Calculated properties

hexagonal ScPtNiGa (space group P6<sub>3</sub>mc), (10-10) surface, film 10.8 angstroms in thickness by PBEsol -> γ<sub>surf</sub> 2.07 J/m2
orthorhombic Sc<sub>2</sub>NiIn<sub>2</sub>Sn<sub>4</sub> (space group Cmmm), (1 1 0) surface, film 12.4 angstroms in thickness by PET-OMat-S (machine-learned potential) -> γ<sub>surf</sub> 0.79 J/m2
rhombohedral Li<sub>3</sub>In<sub>2</sub> (space group R-3m), (10-11) surface, film 11.7 angstroms in thickness by PET-OMat-S (machine-learned potential) -> γ<sub>surf</sub> 0.65 J/m2
tetragonal ScRuPtSn (space group I-4m2), (1 0 0) surface, film 8.6 angstroms in thickness by HISS (remark: doubtful: it includes the strain energy of another functional's geometry) -> γ<sub>surf</sub> 1.88 J/m2
monoclinic Sc<sub>6</sub>Zr<sub>2</sub>O (space group C2/m), (1 0 0) surface, film 5.8 angstroms in thickness by SevenNet-0 (machine-learned potential) -> γ<sub>surf</sub> 1.18 J/m2
monoclinic Cu<sub>2</sub>HgSiS<sub>3</sub>Se (space group Cm), (0 1 0) surface, film 11.6 angstroms in thickness by r²SCAN -> γ<sub>surf</sub> 0.50 J/m2
Zr2TiNi (space group P4mm), (110) surface, 8.7 Å film by EAM (force field) -> γ<sub>surf</sub> 1.63 J/m2
monoclinic Y<sub>3</sub>Au<sub>2</sub>Ge<sub>4</sub> (space group C2/m), (0 1 0) surface, film 8.7 angstroms in thickness by PBEsol -> γ<sub>surf</sub> 1.15 J/m2
orthorhombic CoSe2 (space group Pnnm), (010) surface, 11.4 Å film by HSE06 (remark: doubtful: it includes the strain energy of another functional's geometry) -> γ<sub>surf</sub> 0.26 J/m2
orthorhombic NbPtGe (space group Pnma), (0 1 0) surface, film 9.8 angstroms in thickness by MACE-MPA-0 (machine-learned potential) -> γ<sub>surf</sub> 1.77 J/m2
monoclinic Rb<sub>3</sub>BAs<sub>2</sub> (space group C2/c), (1 1 0) surface, film 6.5 angstroms in thickness by r2SCAN+D4+SOC (remark: doubtful: it includes the strain energy of another functional's geometry) -> γ<sub>surf</sub> 0.26 J/m2
hexagonal Ti<sub>2</sub>CuAl<sub>3</sub> (space group P6<sub>3</sub>/mmc), (10-10) surface, film 4.4 angstroms in thickness by PBEsol -> γ<sub>surf</sub> 1.87 J/m2